Simulation summary

Compound	Case	Theory	Remark	Thermodynamic charge transition level ε(-1/-2) referenced to the InAs valence band maximum [eV]
In-site vacancy near the interface of HfO$_{2}$ atop In-terminated InAs(001)	6.7 Å into the InAs from interface 2, the lower cation-terminated (001) face of InAs against HfO2, at a site bonded to 4 As	r2SCAN meta-GGA	one site in one model; one charge is only metastable; a broken-symmetry spin state; the same calculation in HSE06 missed its lab check	0.07